* Tl3CdBr2Cl3 in C2/m: DD-r2SCANH with spin-orbit coupling difference between the lowest direct and fundamental band gaps (E_dir − E_g) in DD-r2SCANH 0.46 eV
* CuGeSiP3 in Cc, monoclinic, H interstitial: the study of a defect (r2SCAN, against HSE06's band edges) defect formation energy E_f (E_F at midgap, most favorable chemical potentials) 1.58 eV